Calculated properties

| compound | system | functional | remark | result |
|---|---|---|---|---|
| I-modified (100) Si (2×1 reconstruction, starting termination of one H per dimer atom, 6.8 I-for-H substitutions per nm²) | recoil ejection of SiI from the surface, kick along the outward normal to the group SiI as a whole, which has 3 Si-Si bonds to the surface and whose Si lies 2.45 Å below the highest atom, 1.18 nm² cell at 0 K, one trajectory after a recoil of 27.43 eV, the departing fragment being the kicked atoms with any ligands that hung on them, less any that have broken away | r²SCAN molecular dynamics | - | drag-back force on the escaping fragment at 67.3 fs 1.28 eV/Å; drag-back force on the escaping fragment at 77.73 fs 1.08 eV/Å; drag-back force on the escaping fragment at 88.36 fs 0.89 eV/Å; drag-back force on the escaping fragment at 134.21 fs -0.25 eV/Å; drag-back force on the escaping fragment at 147.35 fs -0.23 eV/Å |
| amorphous HfO2 with 6.7 OH per nm², then modified (OH replaced by Cl: 3.3 per nm²) | recoil ejection of HfCl2 from the surface, kick along the outward normal to the group HfCl2 as a whole with ligands that it shared with its neighbours, which has 5 Hf-O and 2 Cl-Hf bonds to the surface and whose Hf lies 3.39 Å below the highest atom, 1.19 nm² cell at 0 K, one trajectory after a recoil of 19.18 eV, the departing fragment being the kicked atoms with any ligands that hung on them, less any that have broken away | r²SCAN molecular dynamics | may be off, as the trajectory didn't conserve energy well; a learned potential made the glass | drag-back force on the escaping fragment at 142.3 fs 2.95 eV/Å; drag-back force on the escaping fragment at 184.3 fs 3.49 eV/Å; drag-back force on the escaping fragment at 246.81 fs 1.96 eV/Å; drag-back force on the escaping fragment at 370.31 fs 0.28 eV/Å; drag-back force on the escaping fragment at 503.22 fs 0.00 eV/Å |
| rearranged form of amorphous Al2O3 with F, then modified (O replaced by 2 F: 5.4 per nm²) | recoil ejection of AlF from the surface, outward-normal kick to the whole AlF group incl. shared ligands, 1 Al-O, 3 Al-F and 1 F-Al bonds to the surface, Al 2.14 Å below the highest atom, 1.11 nm² cell, 0 K, one trajectory, 13.33 eV recoil, departing fragment = kicked atoms plus ligands that stayed on them, minus any that broke away | r²SCAN molecular dynamics | a learned potential made the glass | drag-back force on the escaping fragment at 7.3 fs 5.74 eV/Å; drag-back force on the escaping fragment at 14.97 fs 4.94 eV/Å; drag-back force on the escaping fragment at 24.33 fs 4.98 eV/Å; drag-back force on the escaping fragment at 35.51 fs 4.88 eV/Å; drag-back force on the escaping fragment at 50.03 fs 1.53 eV/Å; drag-back force on the escaping fragment at 70.38 fs 1.13 eV/Å |